DFT results

Formula & Space group & System & Theory & E_form [eV] \\
\hline
V2W & #227 & neutral vanadium-on-tungsten antisite, 24-atom supercell, W-rich conditions & TPSS & 0.3 \\